First-principles data

| Crystal | Case | Functional | Remark | Result |
|---|---|---|---|---|
| interstitial phosphorus just below the silicon-terminated (011) surface of PtSi | axes b < a < c, 1.3 P atoms/nm², most stable site up to 2.37 Å deep | BEEF-vdW on rescaled rev-vdW-DF2 geometries | the same calculation in rev-vdW-DF2 missed its lab check on pure metals; metastable, as a structure with a displaced host atom lies over 1 eV lower | formation energy of absorbed P from gas-phase PH<sub>3</sub> with 3/2 H<sub>2</sub>(g) as by-product (negative means exothermic) 2.28 eV; ΔE relative to on-surface P 2.51 eV |
| subsurface interstitial B under the W(110) surface | 1.8 B atoms/nm², most stable site 2.15 to 4.3 Å deep | RPBE on rescaled rev-vdW-DF2 geometries | the same calculation in rev-vdW-DF2 missed its lab check on pure metals | formation energy of absorbed B from gas-phase BH<sub>3</sub> with 3/2 H<sub>2</sub>(g) as by-product (negative means exothermic) 1.11 eV; ΔE relative to on-surface B 2.09 eV |